CSc$_{2}$ (space group No. 164), +0.5% biaxial strain in the (0001) plane; DFT (PBEsol) (remark: without LO-TO splitting); highest-frequency Γ mode without LO–TO splitting: 468 1/cm
Y3GaSe2 (space group Immm); DFT (PBEsol) (remark: without LO-TO splitting); highest-frequency Γ mode without LO–TO splitting: 210 1/cm
HfS$_{6}$Se$_{2}$Sn$_{3}$ (space group No. 166); DFT (PBEsol) (remark: without LO-TO splitting); highest-frequency Γ mode without LO–TO splitting: 323 1/cm
AlBP2 (space group R3m), +2% uniaxial strain along [0001]; PET-OMat-S (machine-learned potential) (remark: without LO-TO splitting); highest-frequency Γ mode without LO–TO splitting: 675 1/cm